DFT results

With PBEsol ΔSCF on r2SCAN+rVV10 geometries, we obtain for a Cl atom (bonded to Al; one of 2 alike) of gaseous dichloro(methyl)aluminium (AlMeCl2) (isolated molecule) (remark: its lab check passed, but lacked some of these elements) a Cl 2p3/2 ionization potential (IP, relative to vacuum, aligned to one experimental line) of 205.90 eV and a Cl 2p3/2 core-level shift with respect to H-bound Cl in gaseous HCl of -1.49 eV.
With r2SCAN ΔSCF on r2SCAN+rVV10 geometries, we obtain for a Cl atom (bonded to Zn of the surface; accepting an H bond from O) of reacted SiCl4 (split into Cl3Si (on O) and Cl (on Zn)) on hydroxylated w-ZnO(0001) with a bridging OH coverage of 5.6 nm⁻² (at a coverage of 0.92/nm²) (remark: its lab check passed, but had no case like this; the slab has an unscreened polarization field; the slab's own field lowers the top's lines by roughly 0.2 eV against the substrate's; other products may be lower) a Cl 2p3/2 binding energy (referenced to the vacuum level of the adsorbate-free surface, calibrated to one measured line) of 201.27 eV.